{"formula": "Ba4SbBiO", "sg": "I4mm", "xc": "PBEsol", "lowest optical phonon at the zone centre (negative if imaginary) [cm⁻¹]": 45.37}
{"formula": "B4Ta3", "sg": "Immm, No. 71", "case": "S-for-B substitution (3-fold site), 1 in every 20 substituted", "xc": "r2SCAN", "density of states within about 0.4 eV of the Fermi level [states/eV per atom]": 0.292}